Computed values

1. Ge2BiAsSe5 (#8): PBEsol calculated energy band gap 0.0 eV
2. PtCo2Al (#119): AM05 DOS near E_F (about ±0.2 eV) 1.054 states/eV per atom, avg. Fermi velocity v_F 2.238 10⁵ m/s, near-E_F spin polarization -63.09 %, largest on-site spin moment 1.482 μ_B
3. La2GaSi2 (#71): LDA DOS near E_F (about ±0.2 eV) 0.671 states/eV per atom
4. InPO2 (#166): SCAN (remark: doubtful: it includes the strain energy of another functional's geometry) formation energy per atom -1.1 eV/atom
5. Ta2NbMo5 (#12): MACE-MPA-0 (machine-learned potential) (remark: without LO-TO splitting) ω_max(Γ) 238 1/cm
6. ScPt2Zn (#139): HISS frequency of the lowest Γ-point optical mode (negative values denote imaginary frequencies) 104.4 1/cm
7. WTlOI4 (#12): r²SCAN+rVV10 DOS near E_F (about ±0.4 eV) 0.445 states/eV per atom, highest Gamma-point phonon wavenumber of the calculated cell 390.6 1/cm
8. ScTi2Ga4 (#139): PET-OMAD-S (machine-learned potential) formation energy per atom -0.6 eV/atom
9. ScPdNi4 (#216): SevenNet-0 (machine-learned potential) (remark: without LO-TO splitting) ω_max(Γ) 333 1/cm
10. ZrCu3S4 (#215): r2SCAN formation energy per atom -0.7 eV/atom
11. MoPt3 (#194): HSE06 formation energy per atom -0.3 eV/atom
12. ZrNbB4 (#47), 1 + 1 superlattice: PBEsol+DMFT calculated energy band gap 0.0 eV